[WC] PoSe3 (Im-3m), (001) face, thickness t = 17.6 Å: workfunction = 5.21 eV
[r2SCAN+rVV10] Ni2BrCl3 (P1): calculated energy gap = 0.29 eV
[GGA-PBEsol] Sc2ZrAl6 (P6/mmm), (10-10) face, thickness t = 6.6 Å: workfunction = 4.26 eV
[BEEF-vdW] Zr3Ta4C7 (Cm): density of electronic states g(E) within roughly 0.4 eV on either side of the Fermi level = 0.277 states/eV per atom
[optB88-vdW] 2H-NbS2, Se-for-S substitution, substituted fraction x = 1/16 (remark: doubtful: the cells may differ in a second way, such as a distortion that only some of them made, so their differences needn't come from the stated change): density of electronic states g(E) within roughly 0.4 eV on either side of the Fermi level = 0.666 states/eV per atom
[r2SCAN+D3(BJ)] Bi2Sb4Te9 (P3m1), Pb-for-Sb substitution (site 2 of 4), substituted fraction x = 1/12: a-axis length = 4.316 angstrom, lattice parameter c = 31.19 angstrom, avg. dopant–NN distance (6 neighbors) = 3.207 angstrom, atomic volume change ΔΩ/Ω0 = -0.071 %
[LDA] RhZn7 (Fm-3m), neutral Zn vacancy (next to 12 Zn), Rh-rich limit, 32-atom supercell (remark: doubtful: it includes the strain energy of another functional's geometry): defect formation enthalpy ΔHf = 0.09 eV
[DD-RSH-CAM] RbKSe5 (Cm), neutral Se vacancy (5-fold site), 28-atom supercell: calculated widest band gap in the vicinity of the Fermi level = 1.901 eV, calculated E_gap (HOMO-LUMO) = 1.901 eV